Simulation summary

Compound	Symmetry	System	Method	(1/ρ)(dρ/dT) of the phonon-limited resistivity at room temperature in r2SCAN with any SOC correction [% per K]
Y2Pt6Ge	C2/m	-	Ziman's formula (on r2SCAN's electron-phonon coupling, with PBEsol's spin-orbit correction)	0.349
Hf3TlN	Cmcm	spin-orbit: if heavy	Ziman's formula (on r2SCAN's electron-phonon coupling, with PBEsol's spin-orbit correction)	0.364